Simulation summary

Cd2HgS2Te (I-4m2), (100) surface, 10.8 Å film by SevenNet-l3i5 (machine-learned potential) → specific surface energy 0.20 J/m^2
La2Au4GaGe3 (C222, No. 21), point defect As_Ge (4-fold site), 1 in 9 by DFT-PBEsol → energy of substitution 0.15 eV
Nb2WReSe8 (Pmm2, No. 25), point defect Sb_Se (site 3 of 4), 1 in 16 by HSE06+D3(BJ) (remark: doubtful: it includes the strain energy of another functional's geometry) → energy of substitution 0.97 eV
TlGeI3(010) slab (Pnma, No. 62), 6.5 Å film by DFT-HSE06 → CBM depth below vacuum 3.59 eV